Simulation summary

Q: What does rev-vdW-DF2 give for the reaction CHCHCC* → C2H2* + C2* on Mo(321)?
A: The C–C distance at the transition state (breaking bond) is 1.89 Å, the absolute value of the transition-state imaginary frequency, frozen slab is 333 cm^-1, the Bader charge on the adsorbate in the transition state (net) is -2.47 e and the ZPE correction to Ea,fwd is -0.09 eV.